Task: estimate the GGA-PBEsol result for Cu2ZrSeS2 (space group Cm).
Answer: E_form -0.87 eV per atom

Task: estimate the PET-OMAD-S (machine-learned potential) result for RbMgInBr6 (space group P312).
Answer: E_form -1.40 eV per atom

Q: What does r²SCAN give for Ga3In2N4Sb (space group Cm)?
A: The E_form is -0.11 eV per atom.

Q: What does MS-PBEl give for AgIn (space group Amm2) (remark: doubtful: it includes the strain energy of another functional's geometry)?
A: The E_form is 0.00 eV per atom.

Task: estimate the GGA-PBEsol result for Pb4Cd2Se3STe2 (space group Cm).
Answer: E_form -0.44 eV per atom

Q: What does GGA-PBEsol give for Rh2CuNi3 (space group Cmmm)?
A: The E_form is 0.13 eV per atom.

Q: What does r2SCAN+rVV10 give for Ni5GeAl (space group P4/mmm)?
A: The E_form is -0.15 eV per atom.

Q: What does PET-OMat-S+D3(BJ) (machine-learned potential) give for GaAlSb2 (space group C2/m)?
A: The E_form is 0.03 eV per atom.

Task: estimate the PBEsol+D3(BJ) result for Sr6As3ICl2 (space group C2/m) (remark: doubtful: it includes the strain energy of another functional's geometry).
Answer: E_form -1.69 eV per atom

Q: What does GGA-PBEsol give for scandium phosphate (space group Cmmm) (remark: doubtful: two programs disagree under PBEsol)?
A: The E_form is -2.56 eV per atom.

Q: What does r2SCAN+D3(BJ) give for β-BaZrP2O8?
A: The E_form is -3.10 eV per atom.

Q: What does TM give for TlMgInI2Br4 (space group C2)?
A: The E_form is -1.14 eV per atom.